Calculated properties

- Ho2Ni2Al (Immm): r2SCAN mass density 8.66 g/cc, energy above the convex hull of competing phases -11 meV atom⁻¹, density of states at the Fermi energy 0.55 per eV per atom
- anti-ThCr2Si2-type La2BiO2: r2SCAN mass density 7.28 g/cc, energy above the convex hull of competing phases -101 meV atom⁻¹, crystal binding energy relative to isolated atoms 6.09 eV per atom, density of states at the Fermi energy 0.15 per eV per atom
- SrMgGe (Pnma): r2SCAN mass density 3.96 g/cc, energy above the convex hull of competing phases 11 meV atom⁻¹, crystal binding energy relative to isolated atoms 3.09 eV per atom
- Fe3Ge2 (R-3m): r2SCAN mass density 7.53 g/cc, energy above the convex hull of competing phases 24 meV atom⁻¹, crystal binding energy relative to isolated atoms 4.39 eV per atom, density of states at the Fermi energy 0.51 per eV per atom
- Sr3Pt4As4 (Pmmm): r2SCAN mass density 9.39 g/cc, energy above the convex hull of competing phases 40 meV atom⁻¹, crystal binding energy relative to isolated atoms 4.60 eV per atom, density of states at the Fermi energy 0.41 per eV per atom
- ZnCoF6 (R-3): r2SCAN mass density 4.13 g/cc, energy above the convex hull of competing phases -5 meV atom⁻¹, crystal binding energy relative to isolated atoms 3.54 eV per atom
- Ag6(TeO6)(O2) (P-1): r2SCAN+rVV10 mass density 6.79 g/cc, energy above the convex hull of competing phases 42 meV atom⁻¹, crystal binding energy relative to isolated atoms 3.36 eV per atom
- HfSbTe (Immm): r2SCAN mass density 9.31 g/cc, energy above the convex hull of competing phases -2 meV atom⁻¹, crystal binding energy relative to isolated atoms 4.46 eV per atom, density of states at the Fermi energy 0.16 per eV per atom
- CuGeAsTe (R3m): HSE06+D3 mass density 5.99 g/cc, energy above the convex hull of competing phases 72 meV atom⁻¹
- LaZr4N5 (I4/m): r2SCAN mass density 7.22 g/cc, energy above the convex hull of competing phases 138 meV atom⁻¹, crystal binding energy relative to isolated atoms 6.80 eV per atom, density of states at the Fermi energy 0.34 per eV per atom
- Pd2AuHg (Fm-3m): r2SCAN mass density 15.01 g/cc, energy above the convex hull of competing phases -15 meV atom⁻¹, crystal binding energy relative to isolated atoms 3.21 eV per atom, density of states at the Fermi energy 0.30 per eV per atom
- NaCu3F7 (C2/c): r2SCAN+U mass density 4.42 g/cc, energy above the convex hull of competing phases 5 meV atom⁻¹
- Mn4Co3Ni3Si2 (P-6m2): r2SCAN mass density 7.21 g/cc, energy above the convex hull of competing phases 78 meV atom⁻¹, crystal binding energy relative to isolated atoms 4.55 eV per atom, density of states at the Fermi energy 0.61 per eV per atom
- Fe8Co2Ga (R3m): r2SCAN mass density 8.15 g/cc, energy above the convex hull of competing phases 18 meV atom⁻¹, crystal binding energy relative to isolated atoms 4.63 eV per atom, density of states at the Fermi energy 0.39 per eV per atom
- Hf3SiC2 (P63/mmc): r2SCAN mass density 11.21 g/cc, energy above the convex hull of competing phases 58 meV atom⁻¹, crystal binding energy relative to isolated atoms 7.49 eV per atom, density of states at the Fermi energy 0.27 per eV per atom
- MgCu2-type BaRh2: r2SCAN+rVV10 mass density 9.52 g/cc, energy above the convex hull of competing phases -1 meV atom⁻¹, crystal binding energy relative to isolated atoms 4.75 eV per atom, density of states at the Fermi energy 0.79 per eV per atom